Simulation summary

free-standing (011) slab of polar orthorhombic (Pca21) ZrO2 with 8 cation layers, polarization along c, per 38 Å² cell: 3 H2O on each side, 1 H⁺ removed from the positive side and added to the negative side by r2SCAN+rVV10 (remark: not checked against measurements; some molecules are loosely bound and turn easily; sensitive to the arrangement of H; the k-mesh can miss a band edge) → electron affinity (from the bulk band edge, polarization's positive face) 1.66 eV